amorphous InGaZnO4, 13 non-hydroxyl O atoms (those within 4 Å of the defect) at interstitial H (charge -1; as a hydroxyl; nearest metals Zn at 2.3 Å, In at 2.4 Å, Zn at 2.4 Å, Zn at 2.5 Å and Zn at 2.8 Å) / r2SCAN (remark: not checked against measurements; a learned potential made the glass; it may ionize in a larger cell; metals trap two of the electrons, and in HSE06 such forms are almost never as stable as charge +1; includes a lasting rearrangement of the glass; without the cell's charged background, about 0.2 eV higher per unit of positive charge) / average O 1s XPS binding-energy shift (initial-state approximation, referenced to the same atoms without the defect) 0.12 eV